Simulation summary

| Crystal | Symmetry | Functional | Mass that the first step takes up as Cu [%] |
|---|---|---|---|
| La4Ni2InB6 | R-3m | r²SCAN | 19.6 |